amorphous Al2O3 with 7.2 OH per 100 Å² of surface, reaction [C2H5S2]* + MoO2Cl2 → Cl* + [C2H5S2]MoO2Cl at a full inhibitor layer of 1,2-ethanedithiol (bound by ethanedithiol + OH* → C2H5S2* + H2O; 2.7 per nm²), less one molecule per cell,, lateral cell area: 1.11 nm² by r²SCAN+rVV10 (remark: one patch of a glass that a learned potential made; the slab has a lower form) -> reacting Mo-S distance at the transition state 2.43 Å, reacting Cl-Al distance at the transition state 2.46 Å, reacting Mo-Cl distance at the transition state 2.57 Å, reacting S-Al distance at the transition state 2.77 Å